Simulation summary

Calculations on chromium diarsenide (CrAs2) (C2/m, monoclinic) with AM05 yield a N(E) within ~0.2 eV of EF of 0.441 states/eV per atom.
With vdW-DF-cx, we obtain for Mo2S5SeTi (Cm, monoclinic) (in the Hf2TiS5Se lattice) a N(E) within ~0.2 eV of EF of 0.459 states/eV per atom.
With HSE06, we obtain for Pd2AgAs (Fm-3m) a calculated energy gap of 0.00 eV.
Calculations on BiBr3 (C2/m) (+1% biaxial strain in the (001) plane, other dimensions held) with r²SCAN+SOC yield a calculated energy gap of 2.16 eV.
Calculations on barium copper oxide (BaCu2O3) (Cmmm, orthorhombic) with LDA (remark: doubtful: it includes the strain energy of another functional's geometry) yield a formation energy per atom of -1.49 eV/atom.
Calculations on Ta2BeNb3 (R-3m) with PBEsol (remark: without LO-TO splitting) yield a maximum zone-center phonon frequency (no LO-TO splitting) of 600 cm^-1.
Calculations on sodium gallium arsenide (NaGaAs) (C2/m, monoclinic) (under +1.12% shear between [001] and [010]) with PET-MAD-S 1.6 (machine-learned potential) yield a lowest ω_opt(Γ) (< 0 if imaginary) of 83.79 cm^-1.
Calculations on copper(II) metavanadate (CuV2O6) (P-1, triclinic) (under uniaxial strain of +1% in the [001] direction, other dimensions fixed) with PBEsol yield a net spin moment of 0.11 μB per atom.